Simulation summary

HSE06+D3(BJ) run on Bi4In4Se8TeS3 (space group No. 6) finished: calculated VBM–CBM gap = 0.95 eV
SevenNet-0 (machine-learned potential) run on In4Bi2SeS (space group No. 119) finished: lowest zone-centre optic mode frequency (negative when imaginary) = -81.05 cm⁻¹